Computed values

Ru(EtCp)2 adsorbed on amorphous Al2O3 with 7.2 F per nm², undissociated, 0.45 molecules/nm² by r²SCAN+rVV10 (remark: one small patch, and a learned potential made the glass; the surface is metastable, as it has a lower form) → surface preparation energy (distortion to the adsorption geometry) 0.55 eV, molecular deformation energy on adsorption 0.12 eV, E_int between the deformed adsorbate and surface -1.94 eV, non-local dispersion part of the adsorption energy -0.52 eV
4H-SiC, gold atom occupying a silicon lattice site, 4H polytype, charge -1, spin 1, on the hexagonal site of Si, about Cs symmetry, nucleus: Si with 4 C at 1.82 to 1.89 Å, 3.16 Å from the atom with the most spin by DD-PBE0 on HSE06 geometries (remark: the ground state is unsure) → atomic spin population (Voronoi partitioning) 0.003 electrons
m-HfO2, magnesium atom occupying a hafnium lattice site adjacent to a niobium atom occupying a hafnium lattice site, charge -1, atom: Nb with 7 O at 1.87 to 2.27 Å, part of the defect by r2SCAN meta-GGA → Nb Bader charge q (ground state) 2.81 e
SiHMe3 adsorbed on hydroxylated bixbyite Y2O3(111), with 3.1 bridging OH per nm², coverage 0.52 per nm², reacted: split into SiC3H9 (on O) and H (on Y), 1 Si-H bond opened by ωB97M-V//r²SCAN+rVV10 (remark: not checked against measurements; other products may be lower) → energy change on reactive adsorption of the gas-phase molecule (negative if exothermic) -1.40 eV
amorphous In-Ga oxide (In:Ga = 1:2), O atom (bonded to 2 In and 1 Ga; 2.94 Å from the defect) at an O vacancy holding two H (charge 0; as two H on metals; the missing O was bonded to 1 In and 2 Ga; nearest metals Ga at 2.0 Å, Ga at 2.2 Å, In at 2.3 Å, Ga at 2.8 Å and Ga at 3.5 Å) by LAK on r²SCAN geometries (remark: such values missed their lab check; a learned potential made the glass) → nuclear quadrupole coupling constant C_Q of ¹⁷O 3.85 MHz
breaking of the Si-O bond in Si(OH)F2-OH with H2F3⁻ as the aqueous etching species, extra explicit waters: 3, etchant: 1 M, mechanism: associative by ωB97M-V/C-PCM//B3LYP-D4 (remark: this method missed its lab check; the change with temperature is unreliable) → log10 of the per-bond transition state theory rate in s⁻¹ at 80 °C in 1 M etchant 6.3
Pt (space group Fm-3m), He_i diffusion, rate-limiting transition state for 3D diffusion, He adjacent to 4 Pt by r2SCAN meta-GGA (remark: run without spin, though r2SCAN would give the crystal moments; rough, from a coarse k-mesh) → defect relaxation volume 10.0 Å³
amorphous InGaZnO4 (cooled at 3 K/ps), O atom (neighbours Ga at 1.91 Å (which has 5 O), In at 2.09 Å (6 O), Zn at 2.09 Å (5 O), In at 2.29 Å (6 O)), defect-free, quenched sample 5, 1 eV broadening, energy scale calibrated to ZnO's measured peak by r²SCAN with a full core hole (remark: such values missed their lab check; a learned potential made the glass) → photon energy at which the O K-edge absorption cross section first reaches 0.25 Mb 532.20 eV, O K-edge XAS intensity-weighted average energy (IWAE, 528–548 eV) 538.50 eV, O K-edge NEXAFS peak position (1st of 3) 534.8 eV, O K-edge XAS peak position (peak 2 of 3) 537.5 eV, O K-edge absorption peak energy (3rd of 3 peaks) 540.0 eV